First-principles data

Formula  Symmetry  Method  Result
tetragonal Mo2CrPtN  P4/mmm, tetragonal  MACE-MPA-0 (machine-learned potential)  Hill shear modulus 113.2 GPa; Hill-averaged Young's modulus 299.2 GPa; C11 539.8 GPa; C12 163.9 GPa; C13 179.5 GPa; C33 406.9 GPa
rhombohedral Sn3Ge2SiN8  R3m, rhombohedral  r2SCAN  hole eff. mass (directional harmonic avg.) 0.660 mₑ